We ran PET-MAD-S 1.6 (machine-learned potential) on Br2CsIPb [P4/mmm] ([110] axis strained uniaxially by +0.8%) and found that its cell volume per atom is 44.9 Å3/atom.